[r2SCAN+rVV10//rev-vdW-DF2] CH3 on Cp-precovered Ru(0001) (1.9 Cp/nm²), periodic surface cell of 1.59 square nanometres (remark: the same calculation in rev-vdW-DF2 missed its lab check on clean surfaces): binding energy to the surface (negative if bound) = -2.29 eV
[ωB97M-V//r2SCAN+rVV10] SiMe3(NMe2) adsorbed on bare anatase TiO2(001), coverage 0.78 per nm², intact (remark: not checked against measurements; the clean slab may have lower forms; the real surface's reconstruction is left out): ΔE_ads (negative means binding) = -2.14 eV
[r2SCAN+rVV10//rev-vdW-DF2] CH3CH2I(ads) on Rh(111) at a preadsorbed hfac coverage of 1.3 nm⁻², 1.57 nm² cell, hfac: hexafluoroacetylacetonate (remark: the same calculation in rev-vdW-DF2 missed its lab check on clean surfaces; the slab's lower magnetic state isn't used): binding energy to the surface (negative if bound) = -1.82 eV
[ωB97M-V//r2SCAN+rVV10] NF3 adsorbate on a clean InP(110) substrate, associative (non-dissociative) adsorption at 0.68 nm⁻² (remark: the same calculation in r2SCAN+rVV10 missed its lab check; at best metastable, as a reacted form is lower in r2SCAN+rVV10): ΔE_ads (negative means binding) = -0.27 eV